monoclinic Sc3RbCu2O6 (No. 12)
functional: HSE06
avg. distance from Cu to its 2 NNs: 1.894 Å
avg. distance from Rb to its 2 NNs: 2.382 Å

monoclinic Y2ScCuAg2O6 (No. 5)
functional: r2SCAN
avg. distance from Cu to its 2 NNs: 1.860 Å
avg. distance from Ag to its 2 NNs: 2.037 Å

Sc3Rb2CuO6 (C2/m)
functional: HSE06
remark: doubtful: two programs disagree under PBEsol
avg. distance from Cu to its 2 NNs: 2.024 Å

monoclinic Ba2CuAg3O4 (No. 12)
functional: HSE06
avg. distance from Cu to its 2 NNs: 1.827 Å
avg. distance from Ag to its 2 NNs: 2.077 Å